AlClI* → AlI* + Cl* on the Al-terminated θ-CuAl2(001) surface was studied in harmonic transition-state theory on RPBE//rev-vdW-DF2, where its log10 of the rate constant of the forward reaction in s⁻¹ at 200 °C equals 7.8, its log10 of the rate constant of the forward reaction in s⁻¹ at 300 °C equals 8.6, its log10 of the rate constant of the forward reaction in s⁻¹ at 400 °C equals 9.2 and its log₁₀(k_−1/s⁻¹), reverse step, per site with θ = 1 for each reacting adsorbate, T = 300 °C equals 9.7.
the surface reaction CH3NCH(a) → CH3N(a) + CH(a) on ZrSi2(021) terminated by Si (cell with c < a < b) was studied in harmonic transition-state theory on r2SCAN+rVV10//rev-vdW-DF2 (remark: the same calculation in rev-vdW-DF2 missed its lab check on barriers), where its log10 of the rate constant of the forward reaction in s⁻¹ at 200 °C equals 2.5, its log10 of the rate constant of the forward reaction in s⁻¹ at 300 °C equals 4.3, its log10 of the rate constant of the forward reaction in s⁻¹ at 400 °C equals 5.6 and its log₁₀(k_−1/s⁻¹), reverse step, per site with θ = 1 for each reacting adsorbate, T = 300 °C equals -5.7.
Within harmonic transition-state theory on optB88-vdW//rev-vdW-DF2, the step Ni(CH3N(CH2)CH2CH2N(CH3)CH3)* → Ni* + CH3N(CH2)CH2CH2N(CH3)CH3* on the Al/Ni-terminated NiAl(110) surface (remark: the same calculation in rev-vdW-DF2 missed its lab check on barriers; the saddle has no imaginary mode on a rigid slab; DFT didn't follow the whole path) is found to have a log10 of the rate constant of the forward reaction in s⁻¹ at 200 °C of 3.5, a log10 of the rate constant of the forward reaction in s⁻¹ at 300 °C of 5.1, a log10 of the rate constant of the forward reaction in s⁻¹ at 400 °C of 6.2 and a log₁₀(k_−1/s⁻¹), reverse step, per site with θ = 1 for each reacting adsorbate, T = 300 °C of 10.2.
Within harmonic transition-state theory on RPBE//rev-vdW-DF2, CH2NH2_ads → CHNH2_ads + H_ads on silicon-terminated TaSi2(10-12) is found to have a log10 of the rate constant of the forward reaction in s⁻¹ at 200 °C of 0.7, a log10 of the rate constant of the forward reaction in s⁻¹ at 300 °C of 2.8 and a log10 of the rate constant of the forward reaction in s⁻¹ at 400 °C of 4.3.
the surface reaction chain-C6(ads) → CCCC(ads) + C2(ads) on the Si-terminated (111) surface of CoSi2 (chain-C6: a chain of bare carbon atoms) was studied in harmonic transition-state theory on RPBE//rev-vdW-DF2 (remark: the surface itself rearranges), where its log10 of the rate constant of the forward reaction in s⁻¹ at 200 °C equals 3.3, its log10 of the rate constant of the forward reaction in s⁻¹ at 300 °C equals 5.1, its log10 of the rate constant of the forward reaction in s⁻¹ at 400 °C equals 6.4 and its log₁₀(k_−1/s⁻¹), reverse step, per site with θ = 1 for each reacting adsorbate, T = 300 °C equals 7.0.
Within harmonic transition-state theory on r2SCAN+rVV10//rev-vdW-DF2, the reaction Ni(dmap)* → Ni* + dmap* on Ni-terminated δ-Ni2Si(100) (axes b < a < c) (dmap: 1-dimethylamino-2-propoxide) (remark: the same calculation in rev-vdW-DF2 missed its lab check on barriers) is found to have a log10 of the rate constant of the forward reaction in s⁻¹ at 200 °C of 0.3, a log10 of the rate constant of the forward reaction in s⁻¹ at 300 °C of 2.6, a log10 of the rate constant of the forward reaction in s⁻¹ at 400 °C of 4.3 and a log₁₀(k_−1/s⁻¹), reverse step, per site with θ = 1 for each reacting adsorbate, T = 300 °C of 1.7.
Within harmonic transition-state theory on RPBE//rev-vdW-DF2, the reaction cyclo[CCHCHCHCH]* + O* → cyclo[CCCHCHCH]* + OH* on Mo(111) is found to have a log10 of the forward rate constant in site⁻¹ s⁻¹ at 200 °C and unit coverages of 3.5, a log10 of the forward rate constant in site⁻¹ s⁻¹ at 300 °C and unit coverages of 5.2, a log10 of the forward rate constant in site⁻¹ s⁻¹ at 400 °C and unit coverages of 6.3 and a log₁₀(k_−1/s⁻¹), reverse step, per site with θ = 1 for each reacting adsorbate, T = 300 °C of 3.4.
Within harmonic transition-state theory on rev-vdW-DF2, SiF2I_ads → SiF2_ads + I_ads on silicon-terminated Mo3Si(110) (remark: this method missed its lab check on barriers) is found to have a log10 of the rate constant of the forward reaction in s⁻¹ at 200 °C of 10.1, a log10 of the rate constant of the forward reaction in s⁻¹ at 300 °C of 10.6, a log10 of the rate constant of the forward reaction in s⁻¹ at 400 °C of 10.9 and a log₁₀(k_−1/s⁻¹), reverse step, per site with θ = 1 for each reacting adsorbate, T = 300 °C of 12.0.
the reaction cod* + O* → cyclo[CH2CH2CHCHCH2CHCHCH]* + OH* on Rh(111) (cod: 1,5-cyclooctadiene) was studied in harmonic transition-state theory on RPBE//rev-vdW-DF2, where its log10 of the forward rate constant in site⁻¹ s⁻¹ at 200 °C and unit coverages equals 1.9, its log10 of the forward rate constant in site⁻¹ s⁻¹ at 300 °C and unit coverages equals 3.9, its log10 of the forward rate constant in site⁻¹ s⁻¹ at 400 °C and unit coverages equals 5.3 and its log₁₀(k_−1/s⁻¹), reverse step, per site with θ = 1 for each reacting adsorbate, T = 300 °C equals 2.0.
the reaction SiH2Cl2* → SiHCl2* + H* on Ni/Si-terminated NiSi(111) precovered with 1.9 acac per nm² (1.54 nm² cell, acac: acetylacetonate) was studied in harmonic transition-state theory on RPBE//rev-vdW-DF2 (remark: the reactant is unbound in this method, so this means little), where its log10 of the rate constant of the forward reaction in s⁻¹ at 200 °C equals 12.8, its log10 of the rate constant of the forward reaction in s⁻¹ at 300 °C equals 12.8 and its log10 of the rate constant of the forward reaction in s⁻¹ at 400 °C equals 12.9.
Within harmonic transition-state theory on optB88-vdW//rev-vdW-DF2, the reaction SiCl3I* → SiCl2I* + Cl* on Si-terminated C49-TiSi2(021) (axes a < c < b) (remark: the same calculation in rev-vdW-DF2 missed its lab check on barriers) is found to have a log10 of the rate constant of the forward reaction in s⁻¹ at 200 °C of 6.5, a log10 of the rate constant of the forward reaction in s⁻¹ at 300 °C of 7.6, a log10 of the rate constant of the forward reaction in s⁻¹ at 400 °C of 8.3 and a log10 of the reaction probability per gas-surface collision at 300 °C of -4.8.
Within harmonic transition-state theory on r2SCAN+rVV10//rev-vdW-DF2, the reaction Ru(CH3CH)* → Ru* + CH3CH* on Ru(10-15) (remark: the same calculation in rev-vdW-DF2 missed its lab check on barriers) is found to have a log10 of the rate constant of the forward reaction in s⁻¹ at 200 °C of 4.5, a log10 of the rate constant of the forward reaction in s⁻¹ at 300 °C of 6.0, a log10 of the rate constant of the forward reaction in s⁻¹ at 400 °C of 7.0 and a log₁₀(k_−1/s⁻¹), reverse step, per site with θ = 1 for each reacting adsorbate, T = 300 °C of 7.0.
Within harmonic transition-state theory on optB88-vdW//rev-vdW-DF2, the reaction Ti(CH3CH(CH3)O)3(NH)* → Ti(CH3CH(CH3)OH)(CH3CH(CH3)O)2N* on N/Ti-terminated TiN(100) (remark: the same calculation in rev-vdW-DF2 missed its lab check on barriers; no saddle, and the path may rise further) is found to have a log10 of the rate constant of the forward reaction in s⁻¹ at 200 °C of -5.5, a log10 of the rate constant of the forward reaction in s⁻¹ at 300 °C of -2.4, a log10 of the rate constant of the forward reaction in s⁻¹ at 400 °C of -0.3 and a log10 of the reverse rate constant in s⁻¹ at 300 °C of 11.4.
the reaction CH3CH2CH2CH* → CH3CH2CH2C* + H* on Al/Sc-terminated Al3Sc(111) was studied in harmonic transition-state theory on r2SCAN+rVV10//rev-vdW-DF2 (remark: the same calculation in rev-vdW-DF2 missed its lab check on barriers), where its log10 of the rate constant of the forward reaction in s⁻¹ at 200 °C equals 0.3, its log10 of the rate constant of the forward reaction in s⁻¹ at 300 °C equals 2.6, its log10 of the rate constant of the forward reaction in s⁻¹ at 400 °C equals 4.2 and its log₁₀(k_−1/s⁻¹), reverse step, per site with θ = 1 for each reacting adsorbate, T = 300 °C equals 6.6.
the reaction BN* → B* + N* on Al/Ir-terminated IrAl(110) was studied in harmonic transition-state theory on r2SCAN+rVV10//rev-vdW-DF2 (remark: the same calculation in rev-vdW-DF2 missed its lab check on barriers), where its log10 of the rate constant of the forward reaction in s⁻¹ at 200 °C equals -5.2, its log10 of the rate constant of the forward reaction in s⁻¹ at 300 °C equals -2.0, its log10 of the rate constant of the forward reaction in s⁻¹ at 400 °C equals 0.3 and its log₁₀(k_−1/s⁻¹), reverse step, per site with θ = 1 for each reacting adsorbate, T = 300 °C equals 3.0.
CH2CHC* ⟶ CHCHC* + H* at the Si-terminated (011) facet of IrSi (lattice constants b < a < c) was studied in harmonic transition-state theory on rev-vdW-DF2 (remark: this method missed its lab check on barriers), where its log10 of the rate constant of the forward reaction in s⁻¹ at 200 °C equals 5.5, its log10 of the rate constant of the forward reaction in s⁻¹ at 300 °C equals 6.8, its log10 of the rate constant of the forward reaction in s⁻¹ at 400 °C equals 7.7 and its log₁₀(k_−1/s⁻¹), reverse step, per site with θ = 1 for each reacting adsorbate, T = 300 °C equals 7.8.